Calculated properties

Calculations on an O atom (bonded to 4 In; to 3 In without the defect; 3.67 Å from the defect) at interstitial H (charge -1; as a hydroxyl; nearest metals In at 2.4 Å, In at 2.5 Å, In at 2.6 Å, In at 2.7 Å and In at 2.9 Å) in a-InGaZnO (In:Ga:Zn = 10:1:1) with r2SCAN (remark: such values missed their lab check; a learned potential made the glass; the structure isn't a minimum in HSE06; it may ionize in a larger cell; metals trap two of the electrons, and in HSE06 such forms are almost never as stable as charge +1; includes a lasting rearrangement of the glass) yield a ¹⁷O QCC (C_Q) of -2.04 MHz and an EFG tensor asymmetry of 0.79.